1. NbSeBr$_3$ (space group P2/c), neutral vacant bromine site (Va$_\text{Br}$) (site 3 of 3), periodic cell with 40 atoms: r²SCAN+D3(BJ) net spin magnetic moment per cell 1 Bohr magnetons, maximum site-projected spin moment 0.805 Bohr magnetons
2. ThNa$_2$K$_2$O$_4$ (space group C2/m), substitutional calcium impurity at the potassium site (Ca$_\text{K}$), site fraction 1/6: DFT-PBEsol net spin magnetic moment per cell 0.926 Bohr magnetons, maximum site-projected spin moment 0.017 Bohr magnetons
3. rubidium cyanamide (Rb$_2$CN$_2$) (space group C2/m), substitutional boron impurity at the carbon site (B$_\text{C}$), site fraction 1/7: DFT-r2SCAN net spin magnetic moment per cell 1 Bohr magnetons, maximum site-projected spin moment 0.280 Bohr magnetons
4. In3Al5P8 (space group R3m), neutral P vacancy (site 6 of 8), 48-atom cell: DFT (LDA) (remark: doubtful) net spin magnetic moment per cell 0.500 Bohr magnetons, maximum site-projected spin moment 0.135 Bohr magnetons
5. MgZn5O6 (space group Pm), Ag substituting for Zn (site 3 of 5), 1 in 10: DD-RSH-CAM net spin magnetic moment per cell 1 Bohr magnetons, maximum site-projected spin moment 0.398 Bohr magnetons
6. ilmenite cadmium metastannate, substitutional manganese impurity at the tin site (Mn$_\text{Sn}$), site fraction 1/8: PBEsol+U net spin magnetic moment per cell 3 Bohr magnetons, maximum site-projected spin moment 3.151 Bohr magnetons
7. Se$_2$S (space group P2$_1$), substitutional arsenic impurity at the selenium site (As$_\text{Se}$) (site 2 of 2), site fraction 1/24: r²SCAN+D3(BJ) net spin magnetic moment per cell 1 Bohr magnetons, maximum site-projected spin moment 0.330 Bohr magnetons
8. KMnF2Cl2 (space group C2/m), neutral F vacancy, 24-atom cell: DFT-r2SCAN (remark: not the ground state) net spin magnetic moment per cell 17 Bohr magnetons, maximum site-projected spin moment 4.109 Bohr magnetons
9. alpha-tin(II) sulfide (space group Pnma), substitutional molybdenum impurity at the tin site (Mo$_\text{Sn}$), site fraction 1/16: DFT-r2SCAN (remark: doubtful: the moment doesn't fit the electron count, so bands are partly filled on this k-mesh) net spin magnetic moment per cell 3.678 Bohr magnetons, maximum site-projected spin moment 2.409 Bohr magnetons
10. Sb$_4$Te$_3$ (space group R-3m), substitutional manganese impurity at the antimony site (Mn$_\text{Sb}$) (site 4 of 4), with 12.5% manganese: optPBE-vdW (remark: doubtful: the moment doesn't fit the electron count, so bands are partly filled on this k-mesh) net spin magnetic moment per cell 4.389 Bohr magnetons, maximum site-projected spin moment 3.948 Bohr magnetons
11. HfZn$_2$O$_4$ (space group Imma), neutral vacant hafnium site (Va$_\text{Hf}$), periodic cell with 28 atoms: DFT-r2SCAN net spin magnetic moment per cell 4.001 Bohr magnetons
12. MgLa2GeO6 (space group R-3), Mo substituting for Mg, 1 in 4: r²SCAN+rVV10 net spin magnetic moment per cell 2 Bohr magnetons, maximum site-projected spin moment 1.245 Bohr magnetons
13. orthorhombic strontium zirconium oxide (space group Pnma), substitutional bismuth impurity at the zirconium site (Bi$_\text{Zr}$), site fraction 1/8: r²SCAN+D3(BJ) (remark: doubtful: the moment doesn't fit the electron count, so bands are partly filled on this k-mesh) net spin magnetic moment per cell 0.778 Bohr magnetons, maximum site-projected spin moment 0.136 Bohr magnetons
14. wolframite-type indium orthovanadate, substitutional gallium impurity at the vanadium site (Ga$_\text{V}$), site fraction 1/4: DFT-PBEsol net spin magnetic moment per cell 2 Bohr magnetons, maximum site-projected spin moment 0.315 Bohr magnetons
15. perovskite potassium trifluoronickelate, substitutional aluminum impurity at the nickel site (Al$_\text{Ni}$), site fraction 1/6: DFT-r2SCAN (remark: doubtful: the moment doesn't fit the electron count, so bands are partly filled on this k-mesh) net spin magnetic moment per cell 1.165 Bohr magnetons, maximum site-projected spin moment 1.680 Bohr magnetons
16. C40 chromium disilicide, substitutional yttrium impurity at the chromium site (Y$_\text{Cr}$), site fraction 1/9: DFT-PBEsol (remark: doubtful: the moment doesn't fit the electron count, so bands are partly filled on this k-mesh) net spin magnetic moment per cell 0.777 Bohr magnetons, maximum site-projected spin moment 0.146 Bohr magnetons
17. Al$_3$GaPAs$_3$ (space group Pmm2), neutral vacant arsenic site (Va$_\text{As}$) (next to 4 Al), periodic cell with 32 atoms: PBEsol+D3(BJ) (remark: doubtful: the moment doesn't fit the electron count, so bands are partly filled on this k-mesh) net spin magnetic moment per cell 0.703 Bohr magnetons, maximum site-projected spin moment 0.059 Bohr magnetons
18. Na2MnSnSe4 (space group I-4, no. 82), substitutional Ga on the Sn site, 1 in 4: DFT-PBEsol (remark: doubtful) net spin magnetic moment per cell 0.326 Bohr magnetons, maximum site-projected spin moment 3.987 Bohr magnetons
19. Zr$_2$PbBaO$_6$ (space group Cm), substitutional nitrogen impurity at the oxygen site (N$_\text{O}$) (site 2 of 4), site fraction 1/24: DFT-r2SCAN net spin magnetic moment per cell 1 Bohr magnetons, maximum site-projected spin moment 0.700 Bohr magnetons
20. Ca2SiS4 (space group Fddd), Na substituting for Ca, 1 in 8: DFT-HSE06 (remark: doubtful) net spin magnetic moment per cell 1 Bohr magnetons
21. WO3 (space group Pm-3m), Pt substituting for W, 11.1% Pt: revTPSS net spin magnetic moment per cell 2 Bohr magnetons, maximum site-projected spin moment 0.119 Bohr magnetons
22. SnCaF$_6$ (space group Fm-3m), substitutional indium impurity at the tin site (In$_\text{Sn}$), site fraction 1/4: DFT (LDA) net spin magnetic moment per cell 1 Bohr magnetons, maximum site-projected spin moment 0.096 Bohr magnetons
23. Mg$_6$SiO$_8$ (space group Fm-3m), substitutional antimony impurity at the magnesium site (Sb$_\text{Mg}$), site fraction 1/12: DFT-r2SCAN (remark: doubtful: the moment doesn't fit the electron count, so bands are partly filled on this k-mesh) net spin magnetic moment per cell 0.627 Bohr magnetons, maximum site-projected spin moment 0.125 Bohr magnetons
24. 2H delafossite silver aluminum oxide, substitutional platinum impurity at the aluminum site (Pt$_\text{Al}$), with 12.5% platinum: DFT (LDA) (remark: doubtful) net spin magnetic moment per cell 0.000 Bohr magnetons, maximum site-projected spin moment 0.000 Bohr magnetons